Compound & System & Theory & Remark & Reaction energy with each species adsorbed separately [eV] \\
\hline
Ir(hfac)(CO)$_{2}$* dissociation to Ir(CO)$_{2}$* + hfac* on the (100) facet of iridium & hfac: hexafluoroacetylacetonate & rev-vdW-DF2 & this method puts whole depositions too far uphill & -0.72 \\